First-principles data

Formula & Space group & System & Theory & Remark & Substitution energy [eV] \\
\hline
wurtzite CuI & - & cadmium atom occupying a copper lattice site, substituted fraction x = 1/18 & LAK & doubtful: it includes the strain energy of another functional's geometry & 0.75 \\
SnMoS₄ & P6̄m2, No. 187 & scandium atom occupying a tin lattice site, -2% biaxial strain in the (0001) plane, 1/4 doping & PBE+D3(BJ) & - & -3.71 \\
SiGe₇ & Cmm2, No. 35 & phosphorus atom occupying a germanium lattice site (site 4 of 4), -1% biaxial strain in the (110) plane, 1/28 doping & PBEsol & - & 0.45 \\
rock-salt YP & Fm3̄m, No. 225 & barium atom occupying an yttrium lattice site, substituted fraction x = 1/16 & r²SCAN & - & 3.02 \\
CaCu₅ & P6/mmm, No. 191 & sodium atom occupying a calcium lattice site, substituted fraction x = 1/6 & PBEsol & - & 1.34 \\
Mo₂S₃Se & P3̄m1, No. 164 & bismuth atom occupying a selenium lattice site, substituted fraction x = 1/6 & r²SCAN+D3(BJ) & - & 2.27 \\
Al₃P₂As & P3m1, No. 156 & selenium atom occupying a phosphorus lattice site (site 4 of 4), substituted fraction x = 1/16 & PET-MAD-S 1.6 (machine-learned potential) & - & -0.24 \\
TaWS4 & - & La substituting for Ta in a sheet, 1 in 6 & MACE-MPA-0 (machine-learned potential) & - & 0.60 \\
Co₂PtPdSi₄ & Pm, No. 6 & nickel atom occupying a cobalt lattice site (next to 2 Co, 2 Pt and 6 Si), substituted fraction x = 1/8 & r²SCAN & - & 0.02 \\
Ge5Si3 & Pmm2 & Ga substituting for Ge (next to 4 Ge), 1 in 20 & r²SCAN & - & 0.12 \\
GeAsSe & - & gallium atom occupying a germanium lattice site (site 2 of 2) in a sheet, substituted fraction x = 1/8 & r²SCAN+D3(BJ) & doubtful: it includes the strain energy of another functional's geometry & 0.41 \\
Co₃NiSi₈ & Pm3̄m, No. 221 & copper atom occupying a nickel lattice site, substituted fraction x = 1/4 & r²SCAN & doubtful: it includes the strain energy of another functional's geometry & 1.38 \\
B3 AlP & - & tellurium atom occupying a phosphorus lattice site, substituted fraction x = 1/16 & rSCAN & doubtful: it includes the strain energy of another functional's geometry & 1.73 \\
HfTaC₂ & P4/mmm, No. 123 & boron atom occupying a carbon lattice site (next to 2 Hf and 4 Ta), substituted fraction x = 1/16 & LDA & - & 0.34 \\
GaBP₂ & R3m, No. 160 & indium atom occupying a gallium lattice site, substituted fraction x = 1/7 & PBEsol+D3 & doubtful: it includes the strain energy of another functional's geometry & 1.35 \\
Al₄TeSe₂S & P3m1, No. 156 & iodine atom occupying a selenium lattice site (site 2 of 2), substituted fraction x = 1/8 & PBE+D3 & doubtful: it includes the strain energy of another functional's geometry & 1.06 \\
MoSTe & P3̄m1, No. 164 & phosphorus atom occupying a sulfur lattice site, biaxially strained by -0.8% in the ordered crystal's own (0001) plane, 1 out of 8 & LDA & doubtful: it includes the strain energy of another functional's geometry & 1.43 \\
Ga₄AlSb₅ & Cm, No. 8 & selenium atom occupying an antimony lattice site (site 3 of 5), substituted fraction x = 1/15 & PBE & doubtful: it includes the strain energy of another functional's geometry & -0.20 \\
ZrGe3Si2N8 & Imm2 & Sn substituting for Ge (6-fold site), 1 in 6 & LDA & doubtful: it includes the strain energy of another functional's geometry & 1.25 \\
InGaAlAs₃ & Pm, No. 6 & lead atom occupying an aluminum lattice site (site 1 of 2), substituted fraction x = 1/4 & MACE-MPA-0 (machine-learned potential) & - & 1.49 \\
PbCdSeTe & R3m, No. 160 & phosphorus atom occupying a selenium lattice site, substituted fraction x = 1/7 & PBE & doubtful: it includes the strain energy of another functional's geometry & 1.66 \\
SrCa3Mg8 & P3m1 & Y substituting for Ca (next to 1 Ca, 12 Mg and 3 Sr), 1 in 9 & PET-OMat-S (machine-learned potential) & - & 0.24 \\
Zr3N4 & I41/amd & Si substituting for N, 1 in 16 & r²SCAN+D3(BJ)-ATM & doubtful & 5.16 \\
AlBN2 & Pm & O substituting for N (4-fold site), 1 in 16 & PBEsol & - & -1.20 \\
ZnBi2SnO6 & R3 & Ti substituting for Bi (site 2 of 2), 1 in 8 & PBEsol & - & -2.86 \\
GeSi₂N₄ & Imma, No. 74 & carbon atom occupying a nitrogen lattice site (next to 1 Ge and 3 Si), substituted fraction x = 1/16 & LDA & doubtful: it includes the strain energy of another functional's geometry & 4.38 \\
tetragonal WSi₂ & I4/mmm, No. 139 & niobium atom occupying a tungsten lattice site, substituted fraction x = 1/9 & PBEsol & - & -0.46 \\
GaS & - & bromine atom occupying a sulfur lattice site in a sheet, substituted fraction x = 1/18 & PBEsol & - & 1.58 \\
TiO₂ & I4/m, No. 87 & niobium atom occupying a titanium lattice site, substituted fraction x = 1/12 & AM05 & doubtful: it includes the strain energy of another functional's geometry & 0.90 \\
Ti2NbVO8 & P1 & Co substituting for Ti (site 2 of 2), 1 in 6 & LDA & - & 5.89 \\
Ir₂NbVO₈ & Pmmm, No. 47 & nitrogen atom occupying an oxygen lattice site (next to 1 Ir and 2 Nb), substituted fraction x = 1/16 & PBEsol & - & 2.75 \\
Mg₈SiGe₃ & Pm3̄m, No. 221 & indium atom occupying a magnesium lattice site, substituted fraction x = 1/16 & SevenNet-0 (machine-learned potential) & - & 0.58 \\